First-principles data

compound, space group, functional, result
PdO2, No. 186, r2SCAN+rVV10, calculated Eg (direct) 1.72 eV
KBi3O4Cl2, No. 38, r2SCAN shifted to the HSE06 gap, na(589 nm) 2.23; refractive index for 589 nm light polarised parallel to the b-axis 2.24; refractive index along the c axis at 589 nm 2.09
HfTaMo6, Amm2, r2SCAN, Fermi-level density of states 0.53 per eV per atom
Ni6SnSb, No. 123, r2SCAN, mean Bader charge on nickel atoms -0.15 e; mean Bader charge on tin atoms 0.56 e; mean Bader charge on antimony atoms 0.34 e
Sc2MgIn9, No. 123, r2SCAN, distance between the nearest scandium and indium atoms 3.16 angstrom; shortest In–In bond length 3.19 angstrom; distance between the nearest magnesium and indium atoms 3.19 angstrom
quadruple perovskite CeCu3Fe4O12, No. 204, r2SCAN+U, cerium electric field gradient (Vzz) 0.00 ×10²¹ V/m²; copper electric field gradient (Vzz) -11.2 ×10²¹ V/m²; asymmetry parameter of the electric field gradient at Cu 0.32; Cu quadrupolar coupling magnitude 59.4 MHz; highest zero-field quadrupole resonance frequency of the Cu nuclei 30.2 MHz; iron electric field gradient (Vzz) -1.19 ×10²¹ V/m²
ordered Y3SbTe1.5S0.5, No. 12, r2SCAN+rVV10, mean Bader atomic volume of yttrium 16.9 Å^3; mean Bader atomic volume of antimony 40.5 Å^3; mean Bader atomic volume of tellurium 40.9 Å^3; mean Bader atomic volume of sulfur 29.4 Å^3
Y2Ir4Ga3Sn, No. 115, r2SCAN, interband contribution to ε2 at 3 eV 12; interband contribution to ε2 at 5 eV 6.9
K2YSbSe4, No. 10, r2SCAN+rVV10, energy spacing of the two uppermost valence bands 0.70 eV
RbUSeS, No. 160, r2SCAN+rVV10, occupied Se 4p band centre relative to EF -3.54 eV; 3p-projected electron count per S site in the occupied bands 4.7; occupied S 3p band centre relative to EF -4.08 eV
Hf2O(AsO4)2, No. 12, HSE06, calculated band-gap energy 6.30 eV
SrLa2IrO6, No. 14, r2SCAN, 2p-projected electron count per O site in the occupied bands 4.9; occupied O 2p band center relative to the valence band maximum -3.61 eV
Fe2RuGa, No. 216, r2SCAN, d(log moment)/d(log volume) 0.58; bulk modulus (K) 195 GPa
ScAgAl, No. 189, r2SCAN, mean atomic volume 18.6 Å³/atom
La6Si2SbTe3, No. 12, r2SCAN+rVV10, interband contribution to ε2 at 3 eV 9.4; interband contribution to ε2 at 5 eV 9.2
ordered Cs1.5Rb0.5CoCl4, No. 164, r2SCAN+U+rVV10, rubidium electric field gradient (Vzz) -4.07 ×10²¹ V/m²; asymmetry parameter of the electric field gradient at Rb 0.00; Rb quadrupolar coupling magnitude 13.1 MHz; highest zero-field quadrupole resonance frequency of the Rb nuclei 6.56 MHz; cobalt electric field gradient (Vzz) 0.97 ×10²¹ V/m²; asymmetry parameter of the electric field gradient at Co 0.00